First-principles data

ωB97M-V//r2SCAN+rVV10 gives the reaction Sn* + 4 F* + 2 NH3(g) → Sn vacancy + SnF4(NH3)2(g) at a top Sn atom (originally bonded to 6 F) on (001) facet of SnF4 (cell area 1.65 nm²) (remark: not checked against measurements) an overall energy of reaction per atom etched of 1.89 eV.